Relaxed structures from a DFT study of interstitial Si near the interface of SiO2 on Si(001) (model 3)

They can include metastable forms and reference structures, such as a clean host or a free molecule. Learned potentials proposed many of the starting structures, and made any amorphous part.

A periodic cell (H6O69Si134), relaxed in r2SCAN:
209
Lattice="10.8886 0 0 0 10.8886 0 0.5359 0.1607 30.0152" pbc="T T T"
O 2.835 8.205 0.178
O 8.336 2.728 0.276
Si 1.284 1.254 0.709
Si 4.375 4.099 0.668
Si 1.689 7.118 0.656
Si 3.951 9.328 0.655
Si 7.26 1.59 0.801
Si 7.456 7.374 0.784
Si 9.149 9.081 0.759
Si 9.457 3.766 0.908
Si 2.821 5.414 1.885
Si 2.839 0.043 1.984
Si 8.327 5.524 1.99
Si 0.098 8.213 1.995
Si 5.588 8.21 1.959
Si 5.668 2.772 2.075
Si 8.307 10.845 2.092
Si 0.06 2.579 2.208
Si 4.228 1.391 3.346
Si 1.486 4.082 3.336
Si 4.226 6.771 3.278
Si 6.975 4.174 3.407
Si 9.717 6.797 3.393
Si 1.458 9.581 3.359
Si 6.847 9.576 3.412
Si 9.626 1.25 3.538
Si 2.852 8.162 4.639
Si 2.859 2.748 4.702
Si 0.16 5.434 4.744
Si 5.558 5.48 4.731
Si 8.282 8.181 4.693
Si 5.535 0.046 4.769
Si 8.288 2.743 4.756
Si 0.145 10.847 4.832
Si 1.498 1.389 6.089
Si 6.911 1.404 6.109
Si 4.207 4.109 6.078
Si 9.672 4.083 6.095
Si 1.517 6.824 6.063
Si 6.926 6.841 6.074
Si 4.171 9.527 6.06
Si 9.627 9.502 6.116
Si 5.558 2.762 7.448
Si 2.859 5.472 7.441
Si 8.288 5.46 7.411
Si 5.556 8.198 7.426
Si 11.015 8.154 7.431
Si 2.833 10.898 7.428
Si 8.283 10.913 7.445
Si 0.133 2.728 7.456
Si 4.187 1.389 8.765
Si 9.645 1.379 8.817
Si 1.496 4.098 8.789
Si 6.935 4.121 8.792
Si 4.215 6.837 8.808
Si 9.652 6.8 8.773
Si 1.464 9.544 8.784
Si 6.901 9.566 8.79
Si 5.533 0.059 10.125
Si 2.858 2.742 10.146
Si 11.006 5.441 10.123
Si 2.833 8.206 10.146
Si 8.277 8.172 10.095
Si 8.282 2.764 10.161
Si 5.585 5.473 10.158
Si 11.01 10.899 10.161
Si 1.502 1.382 11.503
Si 6.859 1.433 11.489
Si 4.225 4.104 11.51
Si 9.668 4.112 11.52
Si 1.478 6.794 11.463
Si 6.951 6.838 11.507
Si 9.61 9.519 11.462
Si 4.174 9.613 11.493
Si 8.201 10.898 12.743
Si 11.048 2.745 12.846
Si 2.861 5.467 12.834
Si 10.956 8.108 12.783
Si 5.562 8.248 12.776
Si 5.545 2.781 12.944
Si 8.315 5.478 12.887
Si 2.839 10.95 12.924
Si 9.575 1.352 14.03
Si 4.221 6.906 14.117
Si 1.412 9.459 14.088
Si 1.545 4.094 14.223
Si 6.87 9.598 14.171
Si 6.954 4.163 14.28
Si 9.67 6.817 14.283
Si 4.185 1.436 14.361
Si 10.87 10.792 15.331
Si 8.358 2.706 15.507
Si 5.689 5.744 15.511
Si 2.799 8.195 15.47
Si 8.275 8.286 15.497
Si 11.085 5.427 15.601
Si 5.568 10.925 15.648
Si 3.036 3.001 15.747
O 1.06 0.912 16.049
Si 10.098 3.656 16.77
Si 9.39 9.811 16.841
Si 7.243 1.184 16.9
Si 4.213 4.653 16.857
Si 1.798 6.607 16.878
Si 6.878 7.155 16.944
Si 3.998 9.626 16.853
Si 0.814 2.012 17.215
O 2.325 2.621 17.234
O 3.019 5.649 17.409
O 8.337 10.948 17.401
H 3.09 10.547 17.594
H 9.698 4.013 18.144
O 6.726 2.025 18.202
O 4.997 4.046 18.151
O 1.14 7.302 18.203
O 10.023 9.059 18.152
Si 5.416 8.509 18.295
O 11.207 1.19 18.521
Si 7.929 6.109 18.736
O 7.543 4.505 18.821
O 9.592 6.481 18.762
Si 6.313 3.445 18.87
Si 10.63 7.738 18.874
O 6.026 9.806 19.132
O 4.87 7.482 19.479
Si 10.996 1.229 20.12
O 5.913 3.147 20.401
O 10.936 8.164 20.418
O 9.422 1.228 20.542
O 0.802 2.586 20.614
Si 7.899 7.471 20.617
Si 5.754 10.375 20.632
O 4.753 0.757 20.663
O 0.77 10.756 20.734
O 3.36 2.918 21.057
Si 4.709 7.631 21.094
Si 4.819 2.28 21.218
O 7.127 10.914 21.262
O 1.729 4.947 21.372
Si 10.968 9.454 21.414
O 3.197 7.23 21.503
O 5.047 9.171 21.483
Si 1.877 3.326 21.552
Si 8.641 0.34 21.659
O 8.308 6.237 21.69
O 5.772 6.642 21.846
O 9.456 9.845 21.825
Si 2.429 6.056 22.314
Si 7.047 6.018 22.674
O 5.303 2.323 22.767
O 0.829 9.076 22.789
O 1.55 2.821 23.05
O 6.862 4.465 23.019
O 8.641 1.113 23.073
O 3.576 5.264 23.145
O 1.369 6.636 23.386
H 1.837 3.317 23.823
Si 6.08 3.284 23.805
Si 0.599 7.951 23.929
O 7.315 6.913 23.997
O 9.914 7.631 24.126
Si 8.089 1.147 24.584
O 7.067 2.393 24.713
Si 3.854 5.053 24.713
O 5.059 4.001 24.826
O 7.338 10.634 24.939
Si 8.603 7.182 24.952
O 2.522 4.341 25.307
O 1.204 8.442 25.337
O 4.184 6.481 25.376
O 9.337 1.419 25.573
O 8.914 5.761 25.67
H 2.693 10.466 25.67
O 5.582 8.742 25.796
O 8.168 8.352 25.995
Si 7.005 9.493 26.046
O 0.732 2.675 26.219
Si 2.085 9.332 26.374
Si 4.608 7.617 26.454
Si 1.988 3.592 26.638
Si 10.152 2.192 26.726
O 3.265 8.366 26.968
O 9.359 3.549 27.151
Si 9.014 5.136 27.154
O 3.154 2.668 27.255
O 5.327 4.171 27.478
O 1.124 9.904 27.55
O 6.96 10.234 27.483
O 5.397 6.84 27.646
O 1.632 4.759 27.68
O 5.351 1.459 27.771
O 10.372 1.122 27.924
O 7.613 5.366 27.907
O 10.18 5.993 27.898
Si 4.563 2.845 28.021
Si 6.035 5.451 28.187
Si 6.146 0.264 28.531
Si 11.055 10.692 28.59
Si 0.621 5.51 28.68
O 9.941 9.672 29.187
O 1.427 6.738 29.337
O 5.104 10.204 29.329
H 7.7 7.315 29.365
O 7.203 0.978 29.511
O 4.353 3.139 29.606
H 2.299 2.343 29.695
O 11.018 4.426 29.758
O 5.778 5.346 29.787
O 0.989 0.254 29.906

A periodic cell (H6O69Si134), relaxed in r2SCAN:
209
Lattice="10.8886 0 0 0 10.8886 0 0.5359 0.1607 30.0152" pbc="T T T"
O 2.791 8.149 0.121
O 8.301 2.669 0.233
Si 1.641 7.039 0.549
Si 4.442 4.014 0.643
Si 3.92 9.256 0.612
Si 1.293 1.252 0.713
Si 9.147 9.053 0.734
Si 7.255 1.511 0.777
Si 9.419 3.753 0.787
Si 7.45 7.342 0.754
Si 2.846 5.376 1.803
Si 0.098 8.156 1.946
Si 5.578 8.181 1.933
Si 8.324 5.489 1.956
Si 2.843 10.89 1.956
Si 0.053 2.619 2.139
Si 5.689 2.702 2.086
Si 8.325 10.809 2.089
Si 4.221 6.739 3.246
Si 4.226 1.343 3.343
Si 1.503 4.077 3.296
Si 1.456 9.54 3.323
Si 6.986 4.142 3.394
Si 9.716 6.764 3.368
Si 6.846 9.548 3.397
Si 9.645 1.264 3.495
Si 2.86 8.143 4.622
Si 2.861 2.73 4.683
Si 0.18 5.425 4.725
Si 5.563 5.459 4.713
Si 8.288 8.157 4.681
Si 8.308 2.731 4.75
Si 0.157 10.842 4.795
Si 5.547 10.91 4.771
Si 1.506 1.375 6.084
Si 6.925 1.396 6.106
Si 4.212 4.095 6.071
Si 9.692 4.076 6.091
Si 1.526 6.818 6.059
Si 6.933 6.823 6.073
Si 4.179 9.509 6.061
Si 9.636 9.502 6.098
Si 2.873 5.471 7.444
Si 8.31 5.454 7.419
Si 0.142 8.162 7.429
Si 5.569 8.191 7.436
Si 2.85 10.894 7.434
Si 8.299 10.912 7.449
Si 0.15 2.726 7.463
Si 5.576 2.762 7.452
Si 4.207 1.392 8.778
Si 9.658 1.384 8.832
Si 1.512 4.103 8.804
Si 6.951 4.123 8.81
Si 4.226 6.84 8.826
Si 9.674 6.807 8.786
Si 1.478 9.548 8.8
Si 6.916 9.571 8.803
Si 8.3 8.185 10.111
Si 5.554 0.07 10.154
Si 2.885 2.757 10.163
Si 8.3 2.772 10.193
Si 5.606 5.489 10.183
Si 11.036 5.459 10.155
Si 2.851 8.218 10.178
Si 11.03 10.911 10.182
Si 1.53 1.399 11.521
Si 6.875 1.446 11.537
Si 4.245 4.127 11.54
Si 1.504 6.815 11.521
Si 6.971 6.867 11.536
Si 9.627 9.534 11.489
Si 4.195 9.629 11.534
Si 9.687 4.136 11.553
Si 10.972 8.146 12.836
Si 5.596 8.28 12.832
Si 8.22 10.903 12.792
Si 11.085 2.767 12.867
Si 2.91 5.496 12.898
Si 8.336 5.518 12.925
Si 2.865 0.095 12.963
Si 5.564 2.82 12.991
Si 9.615 1.364 14.046
Si 1.437 9.501 14.141
Si 4.292 6.933 14.204
Si 1.573 4.116 14.263
Si 6.977 4.213 14.329
Si 9.674 6.865 14.343
Si 6.889 9.628 14.261
Si 4.203 1.481 14.416
Si 10.892 10.832 15.398
Si 8.407 2.745 15.494
Si 2.838 8.236 15.51
Si 11.105 5.461 15.619
Si 8.283 8.316 15.623
Si 5.597 0.113 15.725
Si 5.766 5.789 15.654
Si 3.049 3.042 15.822
O 1.039 0.995 16.116
Si 10.083 3.728 16.811
Si 4.236 4.696 16.941
Si 1.812 6.644 16.893
Si 3.995 9.704 16.895
Si 9.406 9.876 16.927
Si 7.298 1.3 16.953
Si 6.905 7.24 17.167
Si 0.796 2.085 17.294
O 2.315 2.683 17.304
O 8.368 0.154 17.466
O 3.029 5.696 17.455
H 3.06 10.625 17.6
H 9.561 4.116 18.137
O 6.884 2.256 18.222
O 1.102 7.336 18.182
O 5.018 4.137 18.266
O 10.01 9.123 18.252
Si 5.384 8.602 18.366
O 11.177 1.261 18.596
O 9.589 6.567 18.931
Si 10.654 7.8 18.947
Si 6.359 3.593 18.98
O 7.494 4.764 19.121
Si 7.973 6.342 19.089
O 6.073 9.879 19.167
O 4.807 7.624 19.564
Si 10.983 1.334 20.201
O 11.118 8.224 20.438
O 4.695 0.877 20.54
O 5.971 3.155 20.482
O 7.658 7.091 20.527
O 0.795 2.715 20.625
Si 5.72 10.524 20.613
O 9.417 1.336 20.663
O 0.748 10.868 20.832
O 3.366 3.053 21.038
Si 4.783 2.342 21.225
Si 4.801 7.802 21.2
O 7.086 0.175 21.256
O 1.759 5.07 21.442
Si 10.96 9.504 21.412
O 5 9.388 21.522
Si 1.884 3.441 21.564
O 9.369 9.772 21.588
Si 8.625 0.319 21.662
O 3.334 7.304 21.678
Si 6.819 6.824 21.938
O 6.746 5.219 22.049
Si 8.148 4.309 22.095
Si 2.529 6.114 22.413
O 5.196 2.241 22.79
O 0.751 9.164 22.83
O 1.562 2.88 23.041
O 8.678 0.849 23.175
O 3.658 5.217 23.163
O 7.613 3.309 23.255
O 7.576 7.257 23.356
O 1.506 6.738 23.495
H 1.996 3.248 23.819
Si 6.197 2.864 23.901
Si 0.652 8.027 23.974
O 10.005 7.61 24.196
Si 8.066 0.824 24.661
O 5.412 4.037 24.689
Si 4.057 4.912 24.689
Si 8.555 7.116 24.67
O 6.735 1.732 24.924
O 7.514 10.217 24.916
O 2.796 4.067 25.286
O 8.72 5.608 25.308
O 4.239 6.323 25.433
O 1.228 8.608 25.352
O 9.303 1.258 25.607
O 7.998 7.97 25.946
O 5.493 8.63 25.852
H 2.909 10.435 25.877
O 0.77 2.586 26.131
Si 6.985 9.235 26.072
Si 4.563 7.476 26.519
Si 2.152 9.325 26.466
Si 10.172 2.128 26.645
Si 2.053 3.457 26.594
Si 8.979 5.089 26.839
O 9.355 3.508 26.916
O 3.201 8.193 27.018
O 3.137 2.52 27.338
O 5.319 4.05 27.44
O 10.214 5.941 27.506
O 6.986 10.074 27.466
O 1.647 4.685 27.557
O 1.189 9.915 27.63
O 7.628 5.31 27.699
O 5.361 6.722 27.717
O 5.385 1.344 27.755
O 10.418 1.144 27.917
Si 4.585 2.718 28.028
Si 6.078 5.324 28.127
Si 0.56 5.469 28.463
Si 6.171 11.023 28.5
Si 11.063 10.707 28.61
O 1.349 6.665 29.229
O 9.933 9.678 29.168
H 7.706 7.25 29.335
O 5.098 10.093 29.278
O 7.21 0.846 29.507
O 10.828 4.431 29.527
O 4.418 3.025 29.613
H 2.318 2.308 29.676
O 5.929 5.168 29.74
O 0.937 0.265 29.961

A periodic cell (H6O69Si134), relaxed in r2SCAN:
209
Lattice="10.8886 0 0 0 10.8886 0 0.5359 0.1607 30.0152" pbc="T T T"
O 2.805 8.158 0.142
O 8.313 2.671 0.236
Si 4.422 4.039 0.612
Si 1.657 7.051 0.578
Si 3.929 9.273 0.624
Si 1.291 1.251 0.704
Si 9.145 9.056 0.743
Si 7.256 1.519 0.769
Si 9.428 3.749 0.808
Si 7.449 7.345 0.764
Si 2.841 5.375 1.819
Si 5.579 8.183 1.944
Si 8.322 5.489 1.962
Si 0.097 8.163 1.957
Si 2.835 10.894 1.964
Si 5.677 2.719 2.057
Si 8.315 10.812 2.092
Si 0.052 2.603 2.152
Si 4.224 1.355 3.336
Si 1.497 4.071 3.306
Si 4.219 6.738 3.255
Si 1.452 9.542 3.336
Si 6.976 4.139 3.39
Si 9.712 6.765 3.375
Si 6.844 9.549 3.407
Si 9.637 1.256 3.506
Si 2.853 8.138 4.631
Si 2.857 2.727 4.69
Si 0.171 5.419 4.732
Si 5.558 5.453 4.719
Si 8.283 8.155 4.69
Si 5.537 0.025 4.771
Si 8.295 2.726 4.753
Si 0.148 10.835 4.808
Si 1.5 1.369 6.09
Si 6.916 1.391 6.114
Si 4.207 4.089 6.079
Si 9.681 4.07 6.096
Si 1.518 6.811 6.068
Si 6.927 6.817 6.079
Si 4.172 9.507 6.064
Si 9.629 9.494 6.111
Si 8.3 5.445 7.428
Si 0.132 8.15 7.441
Si 5.559 8.184 7.439
Si 2.839 10.885 7.441
Si 0.139 2.717 7.467
Si 5.564 2.752 7.463
Si 2.863 5.46 7.453
Si 8.288 10.903 7.458
Si 4.193 1.38 8.789
Si 9.649 1.373 8.839
Si 1.5 4.09 8.812
Si 6.941 4.112 8.82
Si 4.217 6.83 8.832
Si 9.663 6.795 8.797
Si 1.469 9.537 8.81
Si 6.904 9.558 8.811
Si 8.285 8.17 10.123
Si 5.539 0.054 10.162
Si 2.867 2.741 10.177
Si 8.289 2.758 10.201
Si 11.022 5.441 10.164
Si 5.594 5.477 10.191
Si 2.84 8.203 10.185
Si 11.017 10.898 10.192
Si 1.51 1.383 11.54
Si 6.863 1.429 11.541
Si 4.233 4.111 11.547
Si 1.493 6.796 11.524
Si 9.613 9.52 11.499
Si 4.183 9.61 11.545
Si 9.674 4.117 11.567
Si 6.959 6.848 11.551
Si 10.956 8.12 12.836
Si 5.581 8.259 12.846
Si 8.202 10.886 12.801
Si 11.059 2.746 12.894
Si 2.894 5.475 12.905
Si 8.322 5.494 12.942
Si 2.849 0.072 12.973
Si 5.554 2.801 12.995
Si 9.577 1.347 14.076
Si 1.417 9.471 14.142
Si 4.275 6.906 14.215
Si 1.558 4.1 14.277
Si 6.963 4.186 14.348
Si 6.877 9.608 14.271
Si 4.193 1.462 14.415
Si 9.666 6.843 14.352
Si 10.875 10.806 15.396
Si 8.375 2.722 15.549
Si 2.816 8.208 15.515
Si 11.094 5.443 15.642
Si 8.278 8.297 15.627
Si 5.584 0.098 15.729
Si 5.748 5.758 15.666
Si 3.042 3.016 15.822
O 1.048 0.979 16.065
Si 10.086 3.697 16.829
Si 1.806 6.622 16.919
Si 3.984 9.681 16.878
Si 9.399 9.853 16.942
Si 7.265 1.262 17.009
Si 4.222 4.66 16.959
Si 6.908 7.2 17.163
Si 0.796 2.042 17.266
O 2.314 2.638 17.303
O 8.345 0.114 17.485
O 3.018 5.662 17.474
H 3.059 10.588 17.616
H 9.608 4.054 18.18
O 1.117 7.328 18.215
O 6.818 2.157 18.325
O 4.994 4.072 18.284
Si 5.372 8.561 18.329
O 9.998 9.084 18.26
O 11.159 1.175 18.529
O 9.598 6.504 18.859
Si 10.637 7.756 18.949
Si 6.336 3.548 19.006
O 7.497 4.68 19.067
Si 7.995 6.247 19.052
O 6.05 9.826 19.157
O 4.747 7.563 19.486
Si 10.903 1.233 20.128
O 4.73 0.909 20.471
O 9.32 1.153 20.491
O 7.691 6.916 20.524
O 11.012 8.148 20.47
O 0.718 2.596 20.591
O 5.924 3.268 20.58
Si 5.65 10.471 20.591
O 0.686 10.781 20.771
O 3.278 3.025 20.973
Si 4.52 7.785 21.083
Si 4.696 2.339 21.218
O 7.007 10.913 21.324
O 1.599 4.981 21.405
O 4.777 9.361 21.397
Si 10.906 9.453 21.422
Si 1.776 3.358 21.527
O 3.033 7.285 21.461
Si 8.565 0.271 21.626
O 9.329 9.731 21.693
O 8.917 3.736 21.778
Si 7.103 6.447 21.988
O 5.559 6.938 21.986
Si 7.516 4.176 22.217
Si 2.36 6.083 22.31
O 5.056 2.216 22.797
O 0.761 9.159 22.816
O 1.547 2.779 23.012
O 8.639 0.972 23.074
O 3.536 5.259 23.073
O 7.797 7.082 23.334
O 1.4 6.699 23.449
Si 6.115 3.069 23.718
H 1.925 3.219 23.78
Si 0.709 8.056 23.988
O 10.088 7.712 24.387
Si 8.08 0.981 24.577
O 5.298 4.154 24.613
Si 3.937 5.02 24.611
O 6.928 2.115 24.745
Si 8.641 7.132 24.724
O 7.377 10.447 24.907
O 2.707 4.159 25.247
O 1.452 8.642 25.277
O 8.761 5.647 25.401
O 4.128 6.429 25.359
O 9.338 1.31 25.536
O 5.472 8.694 25.771
O 7.972 8.097 25.85
Si 6.945 9.342 26.002
H 2.964 10.538 26
O 0.78 2.602 26.139
Si 4.569 7.529 26.46
Si 2.22 9.374 26.49
Si 10.183 2.137 26.63
Si 2.056 3.495 26.574
Si 9.012 5.092 26.913
O 9.373 3.508 26.956
O 3.264 8.26 27.082
O 3.178 2.56 27.258
O 5.376 4.058 27.402
O 6.961 10.085 27.449
O 1.672 4.685 27.59
O 10.241 5.946 27.574
O 5.418 6.733 27.592
O 1.149 9.88 27.6
O 5.397 1.359 27.73
O 7.665 5.316 27.773
O 10.397 1.117 27.878
Si 4.609 2.745 27.983
Si 6.091 5.349 28.099
Si 0.597 5.466 28.509
Si 6.17 11.04 28.494
Si 11.052 10.696 28.59
O 9.926 9.68 29.177
O 1.38 6.67 29.257
H 7.699 7.267 29.345
O 5.099 10.125 29.295
O 7.221 0.861 29.49
O 4.414 3.058 29.565
O 10.873 4.423 29.572
H 2.335 2.323 29.687
O 5.862 5.235 29.707
O 0.951 0.275 29.919

A periodic cell (H6O69Si134), relaxed in r2SCAN:
209
Lattice="10.8886 0 0 0 10.8886 0 0.5359 0.1607 30.0152" pbc="T T T"
O 2.803 8.196 0.138
O 8.306 2.713 0.255
Si 1.65 7.102 0.596
Si 3.924 9.319 0.61
Si 1.274 1.298 0.723
Si 4.402 4.094 0.673
Si 9.139 9.096 0.749
Si 7.243 1.568 0.791
Si 9.421 3.784 0.838
Si 7.449 7.38 0.771
Si 2.814 5.417 1.849
Si 5.571 8.218 1.934
Si 2.826 0.039 1.961
Si 8.316 5.525 1.976
Si 0.091 8.206 1.97
Si 5.676 2.764 2.088
Si 8.303 10.847 2.098
Si 0.038 2.633 2.18
Si 4.22 1.379 3.338
Si 1.486 4.096 3.325
Si 4.218 6.771 3.259
Si 1.456 9.571 3.342
Si 6.984 4.17 3.412
Si 9.714 6.793 3.38
Si 6.838 9.57 3.405
Si 9.63 1.273 3.519
Si 2.853 8.16 4.635
Si 2.853 2.743 4.693
Si 0.162 5.439 4.741
Si 5.555 5.479 4.723
Si 8.277 8.173 4.688
Si 5.532 0.041 4.768
Si 8.295 2.743 4.765
Si 0.147 10.853 4.813
Si 1.503 1.381 6.091
Si 6.915 1.397 6.11
Si 4.208 4.101 6.073
Si 9.684 4.08 6.102
Si 1.521 6.822 6.065
Si 6.93 6.83 6.082
Si 4.175 9.521 6.064
Si 9.63 9.501 6.106
Si 8.299 5.449 7.426
Si 2.863 5.463 7.445
Si 5.561 8.192 7.437
Si 11.019 8.152 7.433
Si 2.841 10.891 7.438
Si 8.288 10.904 7.449
Si 0.142 2.721 7.465
Si 5.562 2.756 7.451
Si 4.202 1.38 8.781
Si 9.654 1.365 8.825
Si 1.509 4.087 8.805
Si 6.944 4.101 8.806
Si 4.222 6.826 8.818
Si 9.669 6.791 8.791
Si 1.474 9.53 8.795
Si 6.914 9.555 8.806
Si 8.29 8.159 10.117
Si 5.549 10.938 10.149
Si 2.876 2.734 10.166
Si 8.29 2.737 10.182
Si 11.028 5.43 10.151
Si 5.599 5.465 10.168
Si 2.841 8.19 10.167
Si 11.02 10.882 10.172
Si 1.522 1.356 11.511
Si 6.88 1.405 11.538
Si 4.249 4.102 11.528
Si 9.676 4.092 11.534
Si 1.5 6.78 11.511
Si 6.966 6.82 11.531
Si 9.629 9.501 11.487
Si 4.195 9.59 11.513
Si 11.057 2.71 12.846
Si 10.962 8.093 12.827
Si 5.583 8.23 12.812
Si 8.219 10.849 12.799
Si 2.911 5.463 12.883
Si 8.328 5.456 12.914
Si 2.858 10.924 12.938
Si 5.572 2.791 12.972
Si 9.602 1.317 14.06
Si 1.442 9.433 14.123
Si 1.558 4.059 14.204
Si 4.282 6.902 14.204
Si 6.899 9.531 14.248
Si 6.978 4.167 14.343
Si 9.665 6.794 14.327
Si 4.216 1.421 14.352
Si 10.891 10.751 15.37
Si 8.395 2.685 15.53
Si 2.83 8.191 15.534
Si 11.115 5.397 15.578
Si 5.771 5.772 15.645
Si 8.26 8.189 15.643
Si 3.042 2.971 15.715
Si 5.609 10.938 15.651
O 1.063 0.889 16.086
Si 10.126 3.658 16.78
Si 4.229 4.603 16.821
Si 7.303 1.15 16.927
Si 1.812 6.551 16.888
Si 4.017 9.702 16.853
Si 9.426 9.742 16.892
Si 0.834 2.015 17.227
O 2.351 2.61 17.219
Si 6.881 7.162 17.26
O 3.03 5.58 17.411
O 8.372 10.891 17.429
H 3.097 10.64 17.555
O 5.04 3.891 18.039
H 9.725 4.039 18.147
O 1.083 7.149 18.218
O 10.037 8.984 18.217
O 6.825 1.969 18.254
Si 5.324 8.578 18.366
O 0.331 1.224 18.548
Si 6.33 3.388 18.857
O 7.55 4.468 18.866
Si 10.627 7.654 18.946
O 9.537 6.444 18.951
Si 7.959 6.032 19.116
O 6.003 9.754 19.3
O 4.517 7.601 19.379
Si 10.93 1.211 20.131
O 5.867 3.139 20.367
Si 4.348 6.3 20.374
O 11.055 8.085 20.448
O 9.344 1.164 20.498
O 4.678 0.823 20.646
O 0.667 2.564 20.719
O 7.684 6.304 20.718
Si 5.658 10.43 20.733
O 0.702 10.735 20.723
O 3.251 2.954 20.988
Si 4.724 2.35 21.18
Si 10.928 9.405 21.373
O 7.046 10.955 21.356
O 1.551 4.89 21.544
O 3.124 7.107 21.457
Si 8.61 0.232 21.613
Si 1.796 3.27 21.616
O 9.34 9.673 21.593
O 4.928 9.372 21.694
O 5.497 6.877 21.874
Si 6.957 6.164 22.16
Si 2.327 6.011 22.403
O 6.854 4.618 22.637
O 5.197 2.497 22.728
Si 4.452 8.146 22.661
O 0.776 9.154 22.785
O 8.804 0.876 23.077
O 1.606 2.678 23.103
O 3.511 5.244 23.204
O 7.625 7.003 23.377
O 1.383 6.716 23.485
Si 6.172 3.472 23.577
H 2.036 3.097 23.856
Si 0.64 8.067 23.969
O 9.99 7.692 24.185
O 7.246 2.549 24.351
Si 8.09 1.175 24.487
O 5.319 4.238 24.722
Si 3.927 5.042 24.748
Si 8.554 7.221 24.695
O 7.145 10.796 24.917
O 2.716 4.133 25.334
O 1.25 8.631 25.334
O 8.683 5.817 25.509
O 4.079 6.45 25.498
O 9.28 1.412 25.555
O 7.979 8.389 25.669
O 5.453 8.791 25.813
H 2.814 10.569 25.818
Si 6.884 9.557 25.946
O 0.727 2.65 26.199
Si 2.115 9.439 26.437
Si 4.532 7.637 26.505
Si 10.114 2.22 26.67
Si 2.003 3.528 26.652
O 9.323 3.609 26.978
Si 8.94 5.19 26.985
O 3.205 8.387 27.055
O 3.096 2.597 27.389
O 6.955 10.21 27.433
O 5.24 4.181 27.465
O 1.605 4.771 27.593
O 1.108 10.011 27.572
O 5.382 1.464 27.745
O 10.163 6.027 27.677
O 5.375 6.867 27.669
O 7.576 5.365 27.825
O 10.298 1.19 27.914
Si 4.554 2.82 28.048
Si 6.004 5.452 28.157
Si 6.15 0.24 28.497
Si 0.553 5.53 28.553
Si 11.005 10.776 28.594
O 9.916 9.722 29.183
O 1.357 6.728 29.284
O 5.084 10.187 29.279
H 7.709 7.298 29.351
O 7.194 0.926 29.511
O 4.417 3.09 29.64
O 10.88 4.454 29.609
H 2.324 2.391 29.733
O 5.8 5.321 29.764
O 0.919 0.352 29.914
